{"compound": "shorted capacitor of monoclinic (P21/c) ZrO2 (001) between Ni(001) electrodes", "system": "8-cation-layer film on the polar-phase lattice, 2-fold axis a parallel to the polar phase's long axis, fcc Ni coherently strained to the film, sharp interfaces, monodomain", "method": "RPBE on r2SCAN+rVV10 geometries", "remark": "not checked against measurements", "energy relative to the same capacitor with the film in the polar phase [meV per formula unit]": -118, "interfacial and field component of the energy relative to the capacitor with a polar film [J/m^2]": -0.45}